Calculated properties

compound	symmetry	case	experiment	method	result
ScB2N3	P63/m	on the lattice of AlB2N3	-	vdW-DF3-opt2	calculated smallest direct gap 1.765 eV
InWO4	P-3m1	-	-	hybrid DFT (HSE06)	calculated smallest direct gap 5.233 eV
LiCuGa2Te4	I-42m	-	-	hybrid DFT (HSE06)	calculated smallest direct gap 1.034 eV
RuMg2H6	Fm-3m	+2% strain applied along the [111] axis	-	rSCAN	calculated smallest direct gap 3.464 eV
Cd4MgHgSe4Te2	Pmm2	at 4.5 GPa	-	mTASK	calculated smallest direct gap 1.710 eV
GaInCu2S4	I-42m	-	-	HSEsol	calculated smallest direct gap 1.361 eV; directional harmonic mean hole mass ⟨1/m_h*⟩⁻¹ 0.415 m0
AlGa5P2As4	Pmm2	[010], [001] shear strain component = +3.6%	-	HSE06@PBE	calculated smallest direct gap 1.753 eV
Zn3Mg3S4Se2	P3m1	-2% strain applied along the [1-100] axis	-	r2SCAN50	calculated smallest direct gap 5.634 eV
MgZn2SeTe2	P3m1	-	-	LC-ωPBE	calculated smallest direct gap 6.131 eV
ZnMgS2	R3m	-	-	DD-RSH-CAM	calculated smallest direct gap 4.670 eV
C10H8N2	P21/c	uniaxial [001] strain of +3%, laterally clamped	-	HSE06+D3	calculated smallest direct gap 4.233 eV
CIN	R3m	-	-	HSE06+D3	calculated smallest direct gap 5.850 eV
Ga5P3As2	C2	-	GaP0.6As0.4 (alloy, F-43m): smallest direct gap 2.16 eV (polycrystal, 1e+17 carriers per cm³, 300 K, electroreflectance)	hybrid DFT (HSE06)	calculated smallest direct gap 2.148 eV
Al2PSb	I-42d	-1.6% strain applied along the [100] axis	-	MS1	calculated smallest direct gap 1.687 eV
ScGe2BiTe5	P3m1	-3% biaxial (0001) strain at constant perpendicular cell length	-	GLLB-SC	calculated smallest direct gap 0.940 eV
Ge6Se5Te	C2/m	+1% strain applied along the [010] axis	-	hybrid DFT (HSE06)	calculated smallest direct gap 0.332 eV